Simulation summary

monoclinic Zr2PtSi2 (C2/m), (1 0 -1) surface plane by DFT (r2SCAN) => surface energy 2.0 J m-2
hexagonal Nb2PdAl3 (P6_3/mmc) by DFT (r2SCAN) => shear elastic modulus 108 GPa, E-modulus 267 GPa
cubic SrPd3O4 (Pm-3n) by DFT (r2SCAN) => D_calc 7.83 g/cm^3, ΔE vs. competing phases -87 meV atom⁻¹, cohesive energy 4.49 eV/atom, DOS(EF) 0.14 per eV per atom
Bi3SbO7 (Cmcm) by DFT (r2SCAN) => shear elastic modulus 64 GPa, E-modulus 167 GPa
orthorhombic Sr4V4O11 (Cmmm) by r2SCAN+U (remark: relaxed again into space group C2/m; without LO-TO splitting) => highest Γ-point phonon frequency 791 1/cm
hexagonal Ta2SiC (P6_3/mmc) by DFT (r2SCAN) => K0 237 GPa
monoclinic Cu2ZnSiTe2Se2 (C2) by strained cells' stresses (r2SCAN) => longitudinal elastic constant cl (input to AMSET) 102 GPa
SnGe2Si (I-42d) by DFT (r2SCAN) => a-axis lattice thermal conductivity at 300 K (r2SCAN, phonon BTE) 30.49 W m⁻¹ K⁻¹, phonon thermal conductivity along b at 300 K from r²SCAN Boltzmann transport calculations 30.49 W m⁻¹ K⁻¹, lattice thermal conductivity along the c axis at 300 K (BTE, r2SCAN) 26.14 W m⁻¹ K⁻¹, mean free path above which phonons carry half of the heat at 300 K (Boltzmann transport, r²SCAN) 413.3 nm, isotope-pure κph at T = 300 K, averaged over directions (BTE, r2SCAN) 33.28 W m⁻¹ K⁻¹, fractional four-phonon contribution to the inverse lifetime of heat-carrying phonons at 300 K from Boltzmann transport theory at the r2SCAN level 8.7 %
Sr9Ni7O21 (R-3c) by r2SCAN+U (remark: the magnetic order is undecided) => magnetic moment 0.0 μB per atom
rhombohedral RhTe6Cl3 (R-3c) by AMSET without the carriers' screening of phonons (r2SCAN's bands fitted to HSE06's, with spin-orbit coupling) => relative contribution of polar optical phonons to hole scattering in the pure crystal at 600 K 93 %, AMSET p-type PF_best/PF_worst at 600 K and the optimal doping for the best axis 1.3, maximum p-type power factor along the best axis at 600 K from AMSET 6.8 μW/(cm K²), hole conductivity σp from AMSET (10¹⁹ holes/cm³, 600 K) 21 S/cm, hole mobility at p = 10¹⁹ cm⁻³ and 600 K (AMSET) 13 cm2/V·s
tetragonal Li2CdSiTe4 (I-42m) by DFT (r2SCAN) => E_f -0.6 eV/atom
cubic Ba2SmSbO6 (Fm-3m), (1 0 0) surface plane by r2SCAN+rVV10 => surface energy 1.3 J m-2
ThTl3 (Pm-3m), (211) surface by DFT (r2SCAN) => work function 3.6 eV
rhombohedral potassium hexafluoroosmate(V) (R-3) by r2SCANh => calculated Eg 3.4 eV
trigonal Ba3FeTa2O9 (P-3m1) by DFT (r2SCAN) => maximum local magnetic moment 3.43 μB, magnetisation μ0M 0.00 T
HgZnSeS (R3m) by Boltzmann equation in r2SCAN+rVV10 => wave-like tunneling fraction of the lattice thermal conductivity at 300 K from the Boltzmann transport equation with r2SCAN 5.10 %, κL,max/κL,min at 300 K (r2SCAN, BTE) 2.33, lattice thermal conductivity along the least conductive direction at 300 K (BTE, r2SCAN) 0.87 W m⁻¹ K⁻¹, average frequency-normalised phonon linewidth at 300 K (Boltzmann transport, r2SCAN) 5.34 %, mean κ_lat at T = 300 K obtained by solving the phonon Boltzmann equation with r2SCAN force constants 1.63 W m⁻¹ K⁻¹